Computed values

At the r2SCAN level, CaLaRh2P2 (Imm2) shows a V/N of 19.9 A^3/atom.
According to PBE, NiPd2Be2 (I4/mmm) has a charge-current spin polarization Pj (majority spin positive) of 0.0 %.
According to r2SCAN, CdLa2O2Se2 (No. 137) has an ε∞ (r2SCAN) of 5.93.
At the r2SCAN level, RbCu3Te3 (P63/m) shows a heat of formation of -0.24 eV/atom.
According to r2SCAN, LiSiF5 (No. 15) has a high-frequency dielectric constant of 1.91.
According to r2SCAN, BiHf2S (No. 187) has a ρ_calc of 12.04 g/cm³, an atomisation energy per atom of 5.27 eV/atom and a density of states at the Fermi energy of 0.567 per eV per atom.
At the r2SCAN level, Mn4FeNi (P4/mmm) shows a maximum magnetic moment on an individual atom of 3.65 Bohr magnetons, a net magnetization of 0.12 T, an absolute spin polarisation at the Fermi level of 19 % and an energetic preference for ferromagnetism over the lowest-lying alternative ordering of -158 meV per magnetic atom.
At the r²SCAN+rVV10 level, AlKSe2 (No. 15) (spin-paired calculation) shows a ρ_calc of 3.20 g/cm³ and an atomisation energy per atom of 3.83 eV/atom.
At the Boltzmann equation in PET-MAD, on a structure that the potential relaxed and DFT didn't level, AgIn2S3Br (Imm2) (temperature: 300) shows a wave-like tunneling fraction of κL at 300 K from the Boltzmann transport equation with a machine learning potential of 26 %, a relative contribution of four-phonon processes to the scattering of heat-carrying modes at 300 K, from the Boltzmann transport equation with a machine-learned potential of 14 % and a phonon mean free path at which the normalized cumulative κL reaches 0.5 (BTE with an MLFF, T = 300 K) of 17.6 nm.
At the r2SCAN level, In2Nb2TiLi (No. 99) shows a heat of formation of -0.20 eV/atom.
According to r2SCAN, hexagonal gadolinium hydroxide has a calculated electronic band gap of 4.31 eV.
According to r²SCAN+rVV10, HgPb2O2I2 (No. 12) has a heat of formation of -0.91 eV/atom.
At the r²SCAN, for the best-conducting or the mean polarisation level, MoSi (No. 129) (remark: above a zero of ε1 at 0.91 eV that is too damped to count) shows a lowest plasmon energy for the electric field along the most conductive direction or averaged over directions of 22.69 eV.
According to r2SCAN, La2GeI2 (R-3m) has a high-frequency dielectric constant of 10.17.
According to r2SCAN, lutetium arsenate (No. 88) has a magnetization M of 0.00 Bohr magnetons per atom.
According to the Bethe-Salpeter equation (on r²SCAN's bands), sinoite (disilicon dinitride oxide) has a Bethe-Salpeter binding energy Eb of the first singlet exciton of 0.563 eV and a singlet–triplet energy gap ΔEST of 124.3 meV.
At the r²SCAN+rVV10 level, Al2NaKTe4 (No. 124) shows a magnetization M of 0.00 Bohr magnetons per atom.
According to r²SCAN with spin-orbit coupling, Ag3TeI (No. 7) has an αR (VBM, r2SCAN) of 1.29 eV Å and a valley splitting Δv of the valence band edge at the r²SCAN level of 0.000 meV.
According to r2SCAN, Mn2BaSb2 (No. 164) has a magnetization M of 0.00 Bohr magnetons per atom.
According to r2SCAN, PtHf2 (No. 139) has a magnetization M of 0.00 Bohr magnetons per atom.
According to Boltzmann equation in PET-MAD, on a structure that the potential relaxed and DFT didn't, NbS2Cl2 (No. 12) (temperature: 300) has an average phonon thermal conductivity at 300 K from Boltzmann transport with an ML potential of 5.93 W/m·K, a directionally averaged lattice thermal conductivity κL of the isotopically pure crystal at 300 K from the phonon BTE with an ML potential of 5.97 W/m·K, a MLIP-BTE average phonon linewidth normalized by frequency at 300 K of 1.5 %, a wave-like tunneling fraction of κL at 300 K from the Boltzmann transport equation with a machine learning potential of 2 %, a relative contribution of four-phonon processes to the scattering of heat-carrying modes at 300 K, from the Boltzmann transport equation with a machine-learned potential of 7 % and a phonon mean free path at which the normalized cumulative κL reaches 0.5 (BTE with an MLFF, T = 300 K) of 47.1 nm.
At the a calculation of effective masses (r²SCAN on HSE06's structure, without spin-orbit coupling) level, CdLi5O3 (No. 11) shows a vertical energy spacing from the valence band edge to the next band below of 0.70 eV, a minimum interband spacing to the next-higher band over near-edge electron states of 0.89 eV, a closest approach in energy of the top valence band to the next lower band around the VBM of 0.35 eV, a splitting between the spin-up and spin-down conduction band minima of 0.00 eV, a splitting between the spin-up and spin-down valence band maxima of 0.00 eV and a r2SCAN mean effective mass m* of the heavier carrier type of 1.02 m_e.
According to PET-OMAD, harmonic (on a structure that the potential relaxed and DFT didn't), RbBiP2Se6 (P312) (element: Rb) has a wavenumber of the lowest-lying q = 0 optical phonon computed with an ML potential (negative for an unstable mode) of -34 cm^-1, an ω_max(Γ) (MLIP, no LO-TO splitting) of 438 cm^-1, a MLIP-predicted frequency of the softest cell-doubling mode (negative for an unstable mode) of -31 cm^-1, a largest imaginary phonon frequency from a machine-learning potential (given as negative, 0 if none) of -34 cm^-1 and a phonon ω_max (MLIP) of 461 cm^-1.
At the r²SCAN+rVV10 level, Li2InSb (Fm-3m) shows a V/N of 20.7 A^3/atom.